Computed values

compound & space group & case & theory & remark & surface energy σ [J m⁻²] \\
\hline
AlNTi2(10-12) surface & P6_3/mmc, no. 194 & - & r2SCAN & - & 2.23 \\
As2LaRh2(100) surface & P4/nmm, no. 129 & - & PBE & - & 0.86 \\
ReO3-type AlF3(110) surface & - & - & r2SCAN+rVV10 & - & 1.21 \\
RhPtGe & Pnma & (100) surface & r2SCAN & - & 1.68 \\
ε-Hf3N2(01-18) surface & - & - & r2SCAN & - & 2.22 \\
Bi2O3(01-11) surface & P-3m1, no. 164 & - & r2SCAN+rVV10 & - & 0.34 \\
VOF3 & Cc & (130) surface & r2SCAN+rVV10 & may be polar & 0.25 \\
LaCoSi3 & I4mm & (101) surface, no spin & r2SCAN & - & 1.43 \\
S2Sn(0001) surface & P6_3/mmc, no. 194 & - & r2SCAN+rVV10 & - & 0.08 \\
Ag3Cs2FTe2(001) surface & C2/m, no. 12 & - & r2SCAN+rVV10 & - & 0.24 \\
Cl6HgSn(11-23) surface & R-3, no. 148 & - & r2SCAN+rVV10 & - & 0.28 \\
AcPtSi(0001) surface & P6_3/mmc, no. 194 & - & r2SCAN & - & 1.37 \\
C49 Si2Ti(021) surface & - & - & PBE & - & 1.55 \\
PdPtSi3 & P63mc & (0001) surface & r2SCAN & - & 1.12 \\
AgPPt5(111) surface & P4/mmm, no. 123 & - & r2SCAN & - & 1.41 \\
AcCaNi4(111) surface & F-43m, no. 216 & no spin & r2SCAN & - & 1.02 \\
LaRh2B2C & I4/mmm & (110) surface & r2SCAN & - & 1.65 \\
CY2 electride(0001) surface & - & - & r2SCAN+rVV10 & - & 0.98 \\
AuPb2(10-10) surface & P6_3mc, no. 186 & - & r2SCAN+rVV10 & perhaps lowered by a distortion & 0.60 \\
L10 CuAu & P4/mmm & (110) surface & PBE & - & 1.10 \\
Mo2PbS6Zr(0001) surface & P6_3/m, no. 176 & - & r2SCAN & - & 0.29 \\
LuZr2Mo6 & P-3m1 & (0001) surface, another cut & PBE & - & 2.12 \\
Cs3ITe(100) surface & P2_1/m, no. 11 & - & r2SCAN+rVV10 & - & 0.17 \\
LaPt(010) surface & Cmcm, no. 63 & - & r2SCAN & - & 0.84 \\